formula; method; remark; result
isolated Co adatom on a pseudomorphic Au monolayer on Ru(0001); r2SCAN+rVV10; "not checked against measurements; the added element's arrangement is assumed"; Ed (hopping, easiest direction) 0.081 eV
a single Ru adatom on W(110) with Sb in a quarter of its top layer; r2SCAN+rVV10; "not checked against measurements; the adatom is metastable, as it's lower once it enters or rearranges the surface; the adatom is partly embedded, or the surface buckles under it; the added element's arrangement is assumed"; "Ed (hopping, easiest direction) 1.355 eV; ΔE_hop, second easiest direction 1.380 eV; exchange diffusion barrier with a surface atom 0.138 eV"
a single Cu adatom on two layers of pseudomorphic Nb on Mo(110); DFT-PBEsol; "not checked against measurements; the added element's arrangement is assumed"; Ed (hopping, easiest direction) 0.257 eV
isolated Zr adatom on Co(0001); r2SCAN+rVV10; this method missed its lab check on barriers; Ed (hopping, easiest direction) 0.147 eV
a single Co adatom on two layers of pseudomorphic Co on Cu(100); DFT-PBEsol; "not checked against measurements; the added element's arrangement is assumed"; "Ed (hopping, easiest direction) 0.798 eV; exchange diffusion barrier with a surface atom 0.803 eV"
lone Cu adatom on the Ru-alloyed Ta(110) surface, with Ru in 25% of top-layer sites; DFT-PBEsol; "not checked against measurements; the added element's arrangement is assumed"; Ed (hopping, easiest direction) 0.507 eV
isolated Cu adatom on Ir(100); RPBE; the same calculation in r2SCAN+rVV10 missed its lab check on barriers; Ed (hopping, easiest direction) 0.587 eV